Simulation summary

[GGA-PBEsol] diffusion of Al along the Cu(111)–Ti(0001) coincidence boundary, 4:3 surface unit cells, twist angle 30°, in-plane strain in Ti of -0.6% and -0.6% (remark: the same calculation in r2SCAN missed its lab check; an idealized interface; may depend on the cell's width): migration barrier of the Al interstitial or interstitialcy (along [-101]) = 1.11 eV, migration barrier of the Al interstitial or interstitialcy (along [1-21]) = 1.11 eV